Computed values

When C9H6AuClN3PS3 in P-1 is calculated with r²SCAN+rVV10, the mean Bader basin volume (Au) is 30.2 Å³, the mean Bader basin volume (C) is 11.1 Å³, the mean Bader basin volume (P) is 9.5 Å³, the mean Bader basin volume (N) is 15.8 Å³, the mean Bader basin volume (H) is 6.1 Å³ and the mean Bader basin volume (S) is 24.1 Å³.
We ran r2SCAN on Ti3Ru4Zn in R-3m and found that its mean Bader basin volume (Ti) is 9.0 Å³, its mean Bader basin volume (Ru) is 18.5 Å³ and its mean Bader basin volume (Zn) is 11.5 Å³.
We ran r²SCAN+rVV10 on HfMn2Te4 in C2/m and found that its mean Bader basin volume (Mn) is 13.8 Å³, its mean Bader basin volume (Hf) is 15.0 Å³ and its mean Bader basin volume (Te) is 36.4 Å³.
We ran r²SCAN+rVV10 on MgTe in P63/m and found that its mean Bader basin volume (Mg) is 7.7 Å³ and its mean Bader basin volume (Te) is 61.8 Å³.
When NiTiTaO6 in P42nm is calculated with r²SCAN+U, the mean Bader basin volume (Ni) is 7.5 Å³, the mean Bader basin volume (Ti) is 6.8 Å³, the mean Bader basin volume (Ta) is 9.0 Å³ and the mean Bader basin volume (O) is 12.0 Å³.
We ran r²SCAN+rVV10 on SnTi4Te8 in F-43m and found that its mean Bader basin volume (Ti) is 11.8 Å³, its mean Bader basin volume (Sn) is 26.5 Å³ and its mean Bader basin volume (Te) is 37.3 Å³.
When Ni2TiHfGe4 in P4mm is calculated with r2SCAN, the mean Bader basin volume (Hf) is 13.8 Å³, the mean Bader basin volume (Ti) is 10.4 Å³, the mean Bader basin volume (Ni) is 12.3 Å³ and the mean Bader basin volume (Ge) is 18.1 Å³.
When Cu4MgY3 in R-3m is calculated with r2SCAN, the mean Bader basin volume (Y) is 16.2 Å³, the mean Bader basin volume (Mg) is 7.1 Å³ and the mean Bader basin volume (Cu) is 25.1 Å³.
We ran r²SCAN+rVV10 on NbRbS3 in Cmc2_1 and found that its mean Bader basin volume (Rb) is 27.6 Å³, its mean Bader basin volume (Nb) is 12.5 Å³ and its mean Bader basin volume (S) is 31.1 Å³.
When Bi5Y6Se in C2/m is calculated with r²SCAN+rVV10, the mean Bader basin volume (Y) is 17.3 Å³, the mean Bader basin volume (Bi) is 43.9 Å³ and the mean Bader basin volume (Se) is 35.7 Å³.
We ran r2SCAN on ZnPdY2 in P4/mmm and found that its mean Bader basin volume (Y) is 16.5 Å³, its mean Bader basin volume (Pd) is 28.5 Å³ and its mean Bader basin volume (Zn) is 26.4 Å³.
When AlCaSr2Ge2 in Ibam is calculated with r2SCAN, the mean Bader basin volume (Sr) is 24.3 Å³, the mean Bader basin volume (Ca) is 16.8 Å³, the mean Bader basin volume (Al) is 12.8 Å³ and the mean Bader basin volume (Ge) is 48.1 Å³.